When an O atom (bonded to 1 In and 3 Zn; 3.79 Å from the defect) at an O vacancy holding one H (charge -1; as H on metal; the missing O was bonded to 2 In and 2 Zn; nearest metals Zn at 2.1 Å, In at 2.2 Å, In at 2.3 Å, Zn at 2.8 Å and Zn at 3.0 Å) in non-crystalline In-Zn oxide of metal composition In:Zn = 1:3 is calculated with r2SCAN (remark: such values missed their lab check; a learned potential made the glass; it may ionize in a larger cell; metals trap two of the electrons, and in HSE06 such forms are almost never as stable as charge +1; the sign means little, as η is near 1), the ¹⁷O NMR quadrupolar coupling parameter C_Q is -3.72 MHz and the asymmetry parameter of the nuclear quadrupole interaction is 0.92. We ran r2SCAN on an O atom (bonded to 2 In and 2 Zn; 3.02 Å from the defect) at an O vacancy (charge +2; the missing O was bonded to 3 In and 1 Zn; nearest metals In at 2.2 Å, Zn at 2.2 Å, In at 2.5 Å, In at 2.5 Å and Zn at 3.2 Å) in non-crystalline In-Zn oxide of metal composition In:Zn = 1:2 (remark: such values missed their lab check; a learned potential made the glass; includes a lasting rearrangement of the glass) and found that its ¹⁷O NMR quadrupolar coupling parameter C_Q is -4.00 MHz and its asymmetry parameter of the nuclear quadrupole interaction is 0.13. We ran HSE06 on r²SCAN geometries on an O atom (neighbours In at 2.08 Å (which has 5 O), In at 2.18 Å (5 O), In at 2.24 Å (6 O), In at 2.53 Å (6 O); 1.98 Å from the defect) at an O vacancy (charge +2; the missing O was bonded to 3 In; nearest metals In at 2.0 Å, In at 2.0 Å, In at 2.2 Å, In at 3.4 Å and In at 3.4 Å) in amorphous In-Zn oxide (In:Zn = 2:1) (remark: such values missed their lab check; a learned potential made the glass) and found that its ¹⁷O NMR quadrupolar coupling parameter C_Q is -3.65 MHz and its asymmetry parameter of the nuclear quadrupole interaction is 0.59. When an O atom (bonded to 1 Ga and 3 Zn; 3.88 Å from the defect) at interstitial H (charge -1; as a hydroxyl; nearest metals Zn at 2.3 Å, Zn at 2.4 Å, Zn at 2.5 Å, Ga at 2.5 Å and Zn at 2.7 Å) in amorphous Ga-Zn oxide (Ga:Zn = 1:5) is calculated with LAK on r²SCAN geometries (remark: such values missed their lab check; a learned potential made the glass; metals trap two of the electrons, and in HSE06 such forms are almost never as stable as charge +1; includes a lasting rearrangement of the glass), the ¹⁷O NMR quadrupolar coupling parameter C_Q is -1.49 MHz. When an O atom (bonded to 3 Ga; 3.51 Å from the defect) at interstitial H (charge +1; as a hydroxyl; nearest metals Ga at 2.4 Å, Ga at 2.5 Å, Ga at 2.6 Å, Ga at 3.0 Å and Ga at 3.4 Å) in non-crystalline In-Ga oxide of metal composition In:Ga = 1:5 is calculated with HSE06 on r²SCAN geometries (remark: such values missed their lab check; a learned potential made the glass), the ¹⁷O NMR quadrupolar coupling parameter C_Q is 4.59 MHz. We ran r2SCAN on an O atom (bonded to 2 Ga and 1 Zn; 2.87 Å from the defect) at interstitial H (charge +1; as a hydroxyl; nearest metals Ga at 2.4 Å, Zn at 2.5 Å, Zn at 2.6 Å, Ga at 2.8 Å and Ga at 3.1 Å) in non-crystalline Ga-Zn oxide of metal composition Ga:Zn = 2:1 (remark: such values missed their lab check; a learned potential made the glass) and found that its ¹⁷O NMR quadrupolar coupling parameter C_Q is 5.22 MHz and its asymmetry parameter of the nuclear quadrupole interaction is 0.84. We ran HSE06 on r²SCAN geometries on an O atom (bonded to 4 In; 2.93 Å from the defect) at interstitial H (charge -1; as H on metal; nearest metals In at 1.8 Å, In at 2.7 Å, Zn at 2.9 Å, In at 2.9 Å and Zn at 3.5 Å) in non-crystalline In-Zn oxide of metal composition In:Zn = 1:1 (remark: such values missed their lab check; a learned potential made the glass; the structure isn't a minimum in HSE06; usually not the lowest form at this charge) and found that its ¹⁷O NMR quadrupolar coupling parameter C_Q is 1.95 MHz. We ran HSE06 on r²SCAN geometries on an O atom (bonded to 2 In and 2 Ga; 3.88 Å from the defect) at an O vacancy (charge 0; the missing O was bonded to 4 In; nearest metals In at 1.8 Å, In at 1.9 Å, In at 2.4 Å, In at 2.5 Å and Ga at 3.5 Å) in non-crystalline In-Ga oxide of metal composition In:Ga = 2:1 (remark: such values missed their lab check; a learned potential made the glass) and found that its ¹⁷O NMR quadrupolar coupling parameter C_Q is -3.71 MHz. We ran r2SCAN on an O atom (bonded to 1 In, 1 Ga and 1 Zn; to 1 In, 1 Ga and 2 Zn without the defect; 2.70 Å from the defect) at interstitial H (charge +1; as a hydroxyl; nearest metals Ga at 2.3 Å, Zn at 2.4 Å, Zn at 2.4 Å, Ga at 2.7 Å and Zn at 2.7 Å) in amorphous In-Ga-Zn oxide (In:Ga:Zn = 1:3:2) (remark: such values missed their lab check; a learned potential made the glass) and found that its ¹⁷O NMR quadrupolar coupling parameter C_Q is 4.85 MHz and its asymmetry parameter of the nuclear quadrupole interaction is 0.59. When an O atom (bonded to 2 In and 1 Ga at 1.86 to 2.14 Å) in non-crystalline In-Ga oxide of metal composition In:Ga = 3:1 (non-defective cell, melt-quench realization 8) is calculated with HSE06 on r²SCAN geometries (remark: such values missed their lab check; a learned potential made the glass), the ¹⁷O NMR quadrupolar coupling parameter C_Q is 5.33 MHz. When an O atom (bonded to 2 In and 2 Ga at 1.89 to 2.43 Å) in non-crystalline In-Ga oxide of metal composition In:Ga = 1:2 (non-defective cell, melt-quench realization 3) is calculated with r2SCAN (remark: such values missed their lab check; a learned potential made the glass; the sign means little, as η is near 1), the ¹⁷O NMR quadrupolar coupling parameter C_Q is 2.16 MHz and the asymmetry parameter of the nuclear quadrupole interaction is 0.94. When an O atom (bonded to 3 Ga; 3.99 Å from the defect) at an O vacancy holding two H (charge +2; as one H on metal and a hydroxyl; the missing O was bonded to 3 Ga; nearest metals Ga at 1.8 Å, Ga at 1.9 Å, Ga at 2.3 Å, Ga at 3.0 Å and Ga at 3.7 Å) in Ga$_{2}$O$_{3}$ in the amorphous state is calculated with HSE06 on r²SCAN geometries (remark: such values missed their lab check; a learned potential made the glass), the ¹⁷O NMR quadrupolar coupling parameter C_Q is 4.41 MHz. We ran r2SCAN on an O atom (bonded to 4 In; 2.86 Å from the defect) at an O vacancy holding two H (charge 0; as two H on metals; the missing O was bonded to 1 In, 2 Ga and 1 Zn; nearest metals Ga at 1.7 Å, Zn at 1.8 Å, In at 2.2 Å, Ga at 3.1 Å and In at 3.7 Å) in amorphous In-Ga-Zn oxide (In:Ga:Zn = 2:1:1) (remark: such values missed their lab check; a learned potential made the glass) and found that its ¹⁷O NMR quadrupolar coupling parameter C_Q is -3.28 MHz and its asymmetry parameter of the nuclear quadrupole interaction is 0.36. When an O atom (neighbours Ga at 1.87 Å (which has 4 O), Ga at 1.91 Å (4 O), Ga at 2.01 Å (5 O), Zn at 2.37 Å (4 O); 2.94 Å from the defect) at an O vacancy (charge 0; the missing O was bonded to 1 Ga and 2 Zn; nearest metals Ga at 1.5 Å, Zn at 1.5 Å, Zn at 1.9 Å, Ga at 3.0 Å and Zn at 3.3 Å) in non-crystalline Ga-Zn oxide of metal composition Ga:Zn = 1:2 is calculated with LAK on r²SCAN geometries (remark: such values missed their lab check; a learned potential made the glass), the ¹⁷O NMR quadrupolar coupling parameter C_Q is 2.34 MHz and the asymmetry parameter of the nuclear quadrupole interaction is 0.54. We ran r2SCAN on an O atom (bonded to 3 In and 1 Ga; 3.99 Å from the defect) at an O vacancy with one H 2.1 Å away (charge -1; as H on metal; the missing O was bonded to 3 In and 1 Zn; the metals nearest to the vacant site are In at 1.6 Å, In at 1.8 Å, Zn at 2.4 Å, In at 2.8 Å and In at 3.5 Å) in amorphous In-Ga-Zn oxide (In:Ga:Zn = 10:1:1) (remark: such values missed their lab check; a learned potential made the glass; it may ionize in a larger cell; metals trap two of the electrons, and in HSE06 such forms are almost never as stable as charge +1) and found that its ¹⁷O NMR quadrupolar coupling parameter C_Q is -2.53 MHz and its asymmetry parameter of the nuclear quadrupole interaction is 0.74. We ran HSE06 on r²SCAN geometries on an O atom (bonded to 1 In and 2 Ga; 3.77 Å from the defect) at an O vacancy (charge 0; the missing O was bonded to 3 Ga; nearest metals Ga at 1.4 Å, Ga at 1.7 Å, Ga at 2.0 Å, Ga at 3.3 Å and Ga at 3.7 Å) in non-crystalline In–Ga–Zn oxide with [In]:[Ga]:[Zn] = 1:4:1 (remark: such values missed their lab check; a learned potential made the glass; includes a lasting rearrangement of the glass) and found that its ¹⁷O NMR quadrupolar coupling parameter C_Q is 5.19 MHz. When an O atom (bonded to 2 In and 2 Zn at 1.99 to 2.19 Å) in non-crystalline In–Ga–Zn oxide with [In]:[Ga]:[Zn] = 1:1:4 (non-defective cell, melt-quench realization 5) is calculated with r2SCAN (remark: such values missed their lab check; a learned potential made the glass), the ¹⁷O NMR quadrupolar coupling parameter C_Q is 3.30 MHz and the asymmetry parameter of the nuclear quadrupole interaction is 0.33. When an O atom (bonded to 1 Ga and 3 Zn; 2.93 Å from the defect) at an O vacancy with one H 2.8 Å away (charge -1; as H on metal; the missing O was bonded to 2 Ga and 1 Zn; the metals nearest to the vacant site are Ga at 1.5 Å, Zn at 1.9 Å, Ga at 2.1 Å, Zn at 3.3 Å and Ga at 3.4 Å) in amorphous Ga-Zn oxide (Ga:Zn = 1:1) is calculated with r2SCAN (remark: such values missed their lab check; a learned potential made the glass; metals trap two of the electrons; the sign means little, as η is near 1), the ¹⁷O NMR quadrupolar coupling parameter C_Q is -3.10 MHz and the asymmetry parameter of the nuclear quadrupole interaction is 0.92. When an O atom (bonded to 2 Ga and 1 Zn; 1.44 Å from the defect) at interstitial H (charge -1; as a hydroxyl; nearest metals Ga at 2.3 Å, Ga at 2.4 Å, Ga at 2.6 Å, Ga at 2.7 Å and Zn at 3.1 Å) in non-crystalline Ga-Zn oxide of metal composition Ga:Zn = 5:1 is calculated with HSE06 on r²SCAN geometries (remark: such values missed their lab check; a learned potential made the glass; metals trap two of the electrons), the ¹⁷O NMR quadrupolar coupling parameter C_Q is -6.29 MHz. We ran r2SCAN on an O atom (bonded to 2 In and 2 Ga at 1.84 to 2.50 Å) in non-crystalline In–Ga–Zn oxide with [In]:[Ga]:[Zn] = 4:1:1 (non-defective cell, melt-quench realization 6) (remark: such values missed their lab check; a learned potential made the glass; the sign means little, as η is near 1) and found that its ¹⁷O NMR quadrupolar coupling parameter C_Q is 3.60 MHz and its asymmetry parameter of the nuclear quadrupole interaction is 0.94. When an O atom (bonded to 4 In; 3.34 Å from the defect) at an O vacancy with one H 2.3 Å away (charge -1; as H on metal; the missing O was bonded to 1 In and 2 Zn; the metals nearest to the vacant site are Zn at 1.5 Å, Zn at 1.6 Å, In at 1.8 Å, In at 3.0 Å and In at 3.7 Å) in non-crystalline In-Zn oxide of metal composition In:Zn = 5:1 is calculated with r2SCAN (remark: such values missed their lab check; a learned potential made the glass; it may ionize in a larger cell; metals trap two of the electrons, and in HSE06 such forms are almost never as stable as charge +1), the ¹⁷O NMR quadrupolar coupling parameter C_Q is 2.05 MHz and the asymmetry parameter of the nuclear quadrupole interaction is 0.56. We ran r2SCAN on an O atom (bonded to 1 In and 2 Ga at 1.83 to 2.28 Å) in non-crystalline In–Ga–Zn oxide with [In]:[Ga]:[Zn] = 1:2:1 (non-defective cell, melt-quench realization 8) (remark: such values missed their lab check; a learned potential made the glass) and found that its ¹⁷O NMR quadrupolar coupling parameter C_Q is 4.55 MHz and its asymmetry parameter of the nuclear quadrupole interaction is 0.69. We ran HSE06 on r²SCAN geometries on an O atom (bonded to 2 In and 1 Ga; 2.98 Å from the defect) at interstitial H (charge -1; as H on metal; nearest metals In at 1.8 Å, In at 2.2 Å, In at 2.5 Å, Ga at 3.0 Å and Ga at 3.2 Å) in amorphous In-Ga oxide (In:Ga = 1:1) (remark: such values missed their lab check; a learned potential made the glass; usually not the lowest form at this charge) and found that its ¹⁷O NMR quadrupolar coupling parameter C_Q is 6.11 MHz. We ran HSE06 on r²SCAN geometries on an O atom (neighbours Zn at 1.91 Å (which has 4 O), In at 2.08 Å (5 O), In at 2.15 Å (5 O); 2.53 Å from the defect) at interstitial H (charge -1; as H on metal; nearest metals In at 1.9 Å, In at 2.2 Å, Ga at 2.8 Å, Zn at 2.9 Å and In at 2.9 Å) in non-crystalline In–Ga–Zn oxide with [In]:[Ga]:[Zn] = 3:1:1 (remark: such values missed their lab check; a learned potential made the glass; usually not the lowest form at this charge) and found that its ¹⁷O NMR quadrupolar coupling parameter C_Q is 4.85 MHz and its asymmetry parameter of the nuclear quadrupole interaction is 0.43. When an O atom (bonded to 4 Zn; 3.99 Å from the defect) at interstitial H (charge -1; as a hydroxyl; nearest metals Zn at 2.4 Å, Zn at 2.6 Å, Zn at 2.7 Å, Zn at 2.9 Å and Zn at 3.0 Å) in non-crystalline In-Zn oxide of metal composition In:Zn = 1:5 is calculated with r2SCAN (remark: such values missed their lab check; a learned potential made the glass; it may ionize in a larger cell; metals trap two of the electrons, and in HSE06 such forms are almost never as stable as charge +1), the ¹⁷O NMR quadrupolar coupling parameter C_Q is -1.86 MHz and the asymmetry parameter of the nuclear quadrupole interaction is 0.76. When an O atom (bonded to 1 In and 3 Zn; 2.47 Å from the defect) at an O vacancy holding one H (charge +1; as H on metal; the missing O was bonded to 1 Ga and 2 Zn; nearest metals Ga at 1.8 Å, Zn at 1.9 Å, Zn at 2.1 Å, Zn at 2.9 Å and Ga at 3.3 Å) in non-crystalline In–Ga–Zn oxide with [In]:[Ga]:[Zn] = 2:1:3 is calculated with HSE06 on r²SCAN geometries (remark: such values missed their lab check; a learned potential made the glass), the ¹⁷O NMR quadrupolar coupling parameter C_Q is 1.66 MHz. We ran r2SCAN on an O atom (bonded to 2 In, 1 Ga and 1 Zn; 3.93 Å from the defect) at an O vacancy holding one H (charge +1; as H on metal; the missing O was bonded to 1 In, 1 Ga and 2 Zn; nearest metals In at 2.0 Å, Zn at 2.1 Å, Zn at 2.3 Å, Ga at 2.5 Å and In at 3.6 Å) in non-crystalline In–Ga–Zn oxide with [In]:[Ga]:[Zn] = 3:2:1 (remark: such values missed their lab check; a learned potential made the glass; includes a lasting rearrangement of the glass) and found that its ¹⁷O NMR quadrupolar coupling parameter C_Q is -2.75 MHz and its asymmetry parameter of the nuclear quadrupole interaction is 0.70. We ran HSE06 on r²SCAN geometries on an O atom (bonded to 1 Ga and 3 Zn at 1.88 to 2.00 Å) in non-crystalline In–Ga–Zn oxide with [In]:[Ga]:[Zn] = 1:3:6 (non-defective cell, melt-quench realization 5) (remark: such values missed their lab check; a learned potential made the glass) and found that its ¹⁷O NMR quadrupolar coupling parameter C_Q is -3.01 MHz. When an O atom (bonded to 2 In, 1 Ga and 1 Zn; 2.63 Å from the defect) at an O vacancy with one H 2.5 Å away (charge -1; as H on metal; the missing O was bonded to 3 In; the metals nearest to the vacant site are In at 1.9 Å, In at 2.2 Å, In at 2.4 Å, In at 2.5 Å and Ga at 3.6 Å) in non-crystalline In–Ga–Zn oxide with [In]:[Ga]:[Zn] = 5:1:6 is calculated with r2SCAN (remark: such values missed their lab check; a learned potential made the glass; it may ionize in a larger cell; metals trap two of the electrons, and in HSE06 such forms are almost never as stable as charge +1; includes a lasting rearrangement of the glass), the ¹⁷O NMR quadrupolar coupling parameter C_Q is 1.81 MHz and the asymmetry parameter of the nuclear quadrupole interaction is 0.82. We ran HSE06 on r²SCAN geometries on an O atom (bonded to 2 Ga and 1 Zn; to 1 In, 1 Ga and 1 Zn without the defect; 2.12 Å from the defect) at an O vacancy holding one H (charge -1; as H on metal; the missing O was bonded to 1 In, 2 Ga and 1 Zn; nearest metals Zn at 1.9 Å, Ga at 1.9 Å, In at 2.5 Å, Ga at 2.9 Å and Ga at 3.1 Å) in InGaZnO$_{4}$ in the amorphous state (remark: such values missed their lab check; a learned potential made the glass; it may ionize in a larger cell; metals trap two of the electrons, and in HSE06 such forms are almost never as stable as charge +1; includes a lasting rearrangement of the glass) and found that its ¹⁷O NMR quadrupolar coupling parameter C_Q is 5.04 MHz. When an O atom (bonded to 1 In and 2 Ga; 2.10 Å from the defect) at interstitial H (charge +1; as a hydroxyl; nearest metals Zn at 2.3 Å, Ga at 2.6 Å, In at 2.6 Å, In at 2.7 Å and Ga at 2.9 Å) in non-crystalline In–Ga–Zn oxide with [In]:[Ga]:[Zn] = 2:3:1 is calculated with LAK on r²SCAN geometries (remark: such values missed their lab check; a learned potential made the glass), the ¹⁷O NMR quadrupolar coupling parameter C_Q is 5.32 MHz.